First-principles data

r2SCAN+rVV10 predicts that CdSb2Si(1 0 1) surface (I-42d) has a γ_surf of 0.65 J m-2.

DFT-r2SCAN gives Al2NiRh (Fm-3m) a net magnetization of 0.00 μ_B/atom.

DFT-r2SCAN predicts that the (111) surface of Zr2Co2In (P4/mbm) has an E_vac − EF of 3.83 eV.

DFT-r2SCAN predicts that O3-NaO2Sc has an E_f of -3.13 eV/atom.

DFT-HSE06 gives TiV3O9 (C2/m) (remark: the magnetic order is undecided) a net magnetization of 0.08 μ_B/atom.

DFT-r2SCAN gives nickeline (nickel arsenide) (P63/mmc) an E_f of -0.29 eV/atom. In experiments on it, the formation enthalpy is -72 kJ/mol (hexagonal, 298 K).

DFT-r2SCAN predicts that Al4CoGe2Y2 (I4/mmm) has a net magnetization of 0.00 μ_B/atom.

DFT-r2SCAN predicts that SrP (P-62m) has a rigidity modulus of 29 GPa and an E-modulus of 73 GPa.

DFT-r2SCAN gives BaH3Ni (P63/mmc) a rigidity modulus of 28 GPa and an E-modulus of 73 GPa.

r2SCAN+rVV10 gives InS2Sb(01-12) surface (R-3m) a γ_surf of 0.23 J m-2.

r2SCAN+U gives chromium(III) fluoride (CrF3) (Imma) a theoretical density of 3.62 g/cm^3 and a decomposition energy (negative if stable) of 12 meV per atom. As measured, CrF3 (R-3c) has a density of 3.8 g/cm³ (288 to 298 K).

DFT-r2SCAN predicts that rhombohedral bismuth ferrite (R3c) has a net magnetization of 0.00 μ_B/atom. In experiments on BiFeO3 (perovskite), the saturation moment per atom is 0.01 μB (in a saturating field, 5 K, weak ferromagnetism of canted antiferromagnet, epitaxial film, SQUID magnetometry).

DFT-r2SCAN gives the (0 0 1) surface of tricalcium aluminate (Ca3Al2O6) (I4/mmm) a γ_surf of 1.01 J m-2.

the RPA on the volume (on r2SCAN's orbitals) gives BaCoSi2 (Pmmn) a V0 (RPA) of 20.32 Å³ per atom.

DFT-r2SCAN gives N2TiZr2 (C2/m) a rigidity modulus of 123 GPa and an E-modulus of 306 GPa.

DFT-r2SCAN predicts that AlMn2Si (I4/mmm) has a theoretical density of 5.32 g/cm^3, a decomposition energy (negative if stable) of 33 meV per atom, an atomization energy per atom of 3.99 eV/atom and a DOS at the Fermi level of 0.62 per eV per atom.